DFT results

HSEsol run on Ca3GaN3 (space group P4/mmm) finished: lowest optical phonon at the zone centre (negative if imaginary) = 111.7 cm⁻¹
HSE06 run on ordered CdS0.2Se0.6Te0.2 (space group R3m, #160), at 2 GPa finished: lowest optical phonon at the zone centre (negative if imaginary) = 21.63 cm⁻¹
r²SCAN run on KHClI (space group Pm, #6), at 2 GPa finished: lowest optical phonon at the zone centre (negative if imaginary) = 49.89 cm⁻¹, mean electronic relative permittivity = 3.065, long-wavelength refractive index (mean over directions) = 1.751
HSE06 run on Ti3Ga5 (space group Pmmm) finished: lowest optical phonon at the zone centre (negative if imaginary) = 111.9 cm⁻¹
LDA run on Zn2SnSe4 (space group I-4, #82) finished: lowest optical phonon at the zone centre (negative if imaginary) = 70.53 cm⁻¹
SevenNet-0 (machine-learned potential) run on Y7InO12 (space group Pm, #6) finished: lowest optical phonon at the zone centre (negative if imaginary) = -74.31 cm⁻¹
r²SCAN run on delta-Al3Ni2, +0.75% shear, axes [0001] and [11-20] finished: lowest optical phonon at the zone centre (negative if imaginary) = 207.8 cm⁻¹
r2SCAN+rVV10 run on SrPb2O2I2 (space group C2/m) finished: lowest optical phonon at the zone centre (negative if imaginary) = 40.53 cm⁻¹